{"compound": "Ta7W8Zn", "space_group": "P-43m, #215", "system": "spin-paired calculation", "method": "DFT-r2SCAN", "volume [Å³ per atom]": 17}
{"compound": "ordered ZnSnSb1.5P0.5", "space_group": "C2, #5", "method": "DFT-r2SCAN", "bulk modulus [GPa]": 53}
{"compound": "Ca2In2O5", "space_group": "Pnma", "system": "(001) surface", "method": "DFT-r2SCAN", "ionization potential [eV]": 5.6}
{"compound": "Sn4TeSe3", "space_group": "Pmn21", "method": "r2SCAN+rVV10", "net moment [μB per atom]": 0.0}
{"compound": "Nb8Fe", "space_group": "Fmmm, #69", "method": "DFT-r2SCAN", "net moment [μB per atom]": 0.0}
{"compound": "ZnHfN2", "space_group": "P3m1, #156", "system": "element: N, hole: whole", "method": "r2SCAN, with a whole hole", "first inflection of the N K edge with a whole hole [eV]": 397.7, "first peak of the N K edge with a whole hole [eV]": 399.9, "cross-section at the first peak of the N K edge with a whole hole [Mb]": 1.521, "tallest peak of the N K edge with a whole hole [eV]": 404.4}
{"compound": "CaGeN2", "space_group": "R-3m, #166", "method": "DFT-r2SCAN", "bulk modulus [GPa]": 177}
{"compound": "RbSnF3", "space_group": "R-3, #148", "method": "rev-vdW-DF2", "energy of formation [eV per atom]": -2.6}
{"compound": "Zr4Pd2N", "space_group": "Fd-3m, #227", "system": "(211) slab", "method": "DFT-r2SCAN", "surface energy [J/m²]": 2.0}
{"compound": "Sm3InS6", "space_group": "Pnnm, #58", "system": "(010) slab", "method": "DFT-r2SCAN", "surface energy [J/m²]": 0.9}
{"compound": "MnFe6Co", "space_group": "R-3m", "system": "interstitial S", "method": "DFT-r2SCAN", "binding energy of one added S atom [eV]": -1.70, "volume that one added S atom takes up [Å³]": 15.2, "change of the cell's net moment with one S atom added [μB]": -0.94}
{"compound": "La6CoPb2", "space_group": "Fm-3m, #225", "method": "DFT-r2SCAN", "volume [Å³ per atom]": 32}
{"compound": "Cr5B6", "space_group": "Cmmm", "method": "DFT-r2SCAN", "largest atomic moment [μB]": 1.48, "magnetisation [T]": 0.00, "size of the spin polarisation at Fermi level [%]": 0.00, "lead of parallel spins over the best other order [meV per magnetic atom]": -16}
{"compound": "KTe2F9", "space_group": "P-1, #2", "system": "(101) slab", "method": "r2SCAN+rVV10", "surface energy [J/m²]": 0.2}
{"compound": "ZnNi2O4", "space_group": "I41/a, #88", "method": "DFT-r2SCAN", "volume [Å³ per atom]": 10}
{"compound": "Sr8Cu3In4N5", "space_group": "Immm, #71", "method": "r2SCAN+rVV10", "density [g/cm³]": 5.35, "energy above competing phases [meV/atom]": -10, "cohesive energy [eV/atom]": 3.78, "states at Fermi level [per eV per atom]": 0.15, "expt.": "density = 5.26 g/cm³ (orthorhombic, single crystal, calculated from X-ray cell)"}
{"compound": "Ca2VO4", "space_group": "Pbam, #55", "method": "r2SCAN+U", "bulk modulus [GPa]": 144}
{"compound": "NdAsTe", "space_group": "Pnma, #62", "method": "r2SCAN+rVV10", "shear modulus [GPa]": 44, "Young's modulus [GPa]": 109}
{"compound": "olivine Li2ZnCl4", "system": "V_Zn^{×}", "method": "r2SCAN+rVV10", "change of the net moment by a vacancy [μB]": 0.00}
{"compound": "LiGdCu2Sb2", "space_group": "P3m1, #156", "method": "DFT-r2SCAN", "density [g/cm³]": 7.38, "energy above competing phases [meV/atom]": -3, "cohesive energy [eV/atom]": 3.72}
{"compound": "Hf2CuGa3", "space_group": "Cm, #8", "system": "(001) slab", "method": "DFT-r2SCAN", "surface energy [J/m²]": 1.7}
{"compound": "Hf5Zn3", "space_group": "P4/mmm, #123", "method": "r2SCAN+rVV10", "energy of formation [eV per atom]": -0.2}
{"compound": "Rb2Ti2Se5", "space_group": "C2/m, #12", "system": "(001) slab", "method": "RPBE", "remark": "relaxed again to a c axis 8% longer than its try's", "adsorption energy of H by RPBE [eV]": 0.67}
{"compound": "alpha-SnF2", "method": "r2SCAN+rVV10", "energy of formation [eV per atom]": -2.5, "expt.": "formation enthalpy = -648.5 kJ/mol (298.15 K)"}
{"compound": "Cu8Si", "space_group": "I4/mmm", "system": "interstitial Be", "method": "DFT-r2SCAN", "volume that one added Be atom takes up [Å³]": 14.0, "change of the cell's net moment with one Be atom added [μB]": 0.00}
{"compound": "Cu2CdSnTe4", "space_group": "I-42m, #121", "system": "(001) slab", "method": "band alignment (HSE06, as a correction to r2SCAN+rVV10)", "limiting barrier from silicon by HSE06 [eV]": -0.50, "barrier for holes from silicon by HSE06 at the most stable face [eV]": -0.50, "barrier for electrons from silicon by HSE06 at the most stable face [eV]": 0.06}
{"compound": "Li2Tl2SnTe4", "space_group": "Fmm2", "method": "r2SCAN+rVV10", "density [g/cm³]": 6.44, "energy above competing phases [meV/atom]": 19, "cohesive energy [eV/atom]": 2.97}
{"compound": "ZnIn2PbP4", "space_group": "I-42m", "method": "G0W0 with spin-orbit coupling", "theoretical band gap [eV]": 0.6}
{"compound": "Fe64CoSi63", "space_group": "Pm-3m", "method": "DFT-r2SCAN", "energy of formation [eV per atom]": -0.3}
{"compound": "Sc3TaN4", "space_group": "Cmmm, #65", "method": "DFT-r2SCAN", "energy of formation [eV per atom]": -2.0}
{"compound": "Pr12Ni6Bi", "space_group": "Im-3, #204", "method": "r2SCAN+rVV10", "elongation of the equilibrium shape": 1, "flatness of the equilibrium shape": 1, "mean surface energy of the equilibrium shape [J/m²]": 1.06, "formation energy of a 5 nm particle [eV per atom]": -0.062, "sphericity of the equilibrium shape": 0.97, "share of the equilibrium shape on {100} [%]": 11.7}
{"compound": "Sc3Si", "space_group": "P42/n, #86", "system": "(210) slab", "method": "DFT-r2SCAN", "work function [eV]": 3.2}